Ba4BiCl5 in Immm, no. 71 by r2SCAN+D3(BJ)-ATM -> theoretical band gap 1.41 eV
KBrF6 in R-3, no. 148 by r2SCAN+D4 -> ΔHf -1.62 eV atom⁻¹
delta-AuSn in P63/mmc, no. 194, uniaxial strain ∥ [11-20]: +1%, transverse dimensions constant by r2SCAN (remark: without LO-TO splitting) -> highest-frequency Γ mode without LO–TO splitting 154 1/cm
AlBAs2 in P-4m2, no. 115, under biaxial strain of -1% in the (001) plane by r2SCAN -> relative change in the (001) interplanar spacing 0.615 %
zincblende InP in F-43m, no. 216, uniaxial strain ∥ [110]: +2.4%, transverse dimensions constant by OFR2 -> strain energy per atom 5.095 meV/atom, uniaxial stress σ (positive in tension) 2.712 GPa
V2MoMn in F-43m, no. 216 by PBEsol -> elastic stiffness constant C44 74.46 GPa, Poisson's ratio (Voigt–Reuss–Hill average) 0.325, longitudinal sound speed in the polycrystalline material 6.793 km s⁻¹, polycrystalline transverse sound velocity 3.459 km s⁻¹, θD^el 494.0 K
Ag2W3Mo3O16 in C2 by PBEsol -> density of states N(E) averaged over approximately EF ± 0.4 eV 0.205 states/eV per atom
RbKZrF6 in P312, no. 149 by LDA (remark: doubtful: it relaxed to a cell whose proportions differ from the given one's by over 8%) -> ΔHf -3.82 eV atom⁻¹
RuPd2Al3 in P4/mmm, no. 123 by MACE-MPA-0 (machine-learned potential) -> maximum zone-centre phonon frequency ω_max of the modelled cell 336.7 1/cm
Sc3Co2Ga in P4/mmm, -3.6% uniaxial strain along [001], other dimensions held by r2SCAN -> lowest optical-branch frequency at the BZ center (negative for an imaginary mode) 112.7 1/cm
Sc4SbTe4 in C2/m, no. 12, under uniaxial strain of -1% in the [001] direction by r2SCAN+D3(BJ)-ATM -> theoretical band gap 0.00 eV
Li3SbTe4 in I-42m by r2SCAN (remark: doubtful) -> mean electronic dielectric constant ε∞ 6.800, direction-averaged n(0) 2.608
Pt2AgGa in P4/mmm by PET-OMAD-S (machine-learned potential) (remark: without LO-TO splitting) -> highest-frequency Γ mode without LO–TO splitting 227 1/cm
SnGeSi6 in Pm, +0.75% shear strain between [100] and [001] by HSE06 -> theoretical band gap 0.44 eV
CdZn3SeTe3 in R3m, no. 160 by PBEsol -> ΔHf -0.43 eV atom⁻¹
Ba2IrCu in R3m, no. 160 by PBEsol -> orientationally averaged ρλ figure of merit 49.80 10⁻¹⁶ Ω m², ρ0λ within the basal plane 72.86 10⁻¹⁶ Ω m², ρ0 × λ (∥ c) 30.50 10⁻¹⁶ Ω m², Poisson's ratio (Voigt–Reuss–Hill average) 0.342
ordered Hf0.75Zr0.25C in Pm-3m, no. 221 by PBEsol -> volume 12.3 Å³/atom
CoSn2 in Fm-3m, no. 225, under biaxial strain of +0.5% in the (001) plane by PBEsol -> density of states N(E) averaged over approximately EF ± 0.2 eV 0.575 states/eV per atom, average electron speed at the Fermi level 5.657 10⁵ m/s, strain energy per atom 0.584 meV/atom, ⟨σ∥⟩ (tension positive) 0.979 GPa
Cs3TaO2S2 in Imm2, no. 44, under an applied pressure of 1 GPa by PBEsol -> lowest optical-branch frequency at the BZ center (negative for an imaginary mode) -76.61 1/cm, mean electronic dielectric constant ε∞ 3.351, direction-averaged n(0) 1.831
Y2ZnIn in Fm-3m, no. 225, under biaxial strain of +0.5% in the (110) plane by r2SCAN -> volume 24.9 Å³/atom
ordered Ba0.125Sr0.875Pb2 in Pm, no. 6 by PBEsol -> volume 32.9 Å³/atom
LuSc3N4 in P-6m2, no. 187 by r2SCAN -> crystal density 5.390 g/cc, mean distance to the closest neighbouring atom 2.181 angstrom, lattice constant a 3.778 angstrom, lattice parameter c 9.117 angstrom, average Lu-site bond length (5 nearest neighbors) 2.245 angstrom
Cs2K2ZnBi2 in R-3m, no. 166 by PBEsol -> electron effective mass m* 0.20 m₀
Ba2IrO3 in Immm, no. 71 by r2SCAN -> ΔHf -2.12 eV atom⁻¹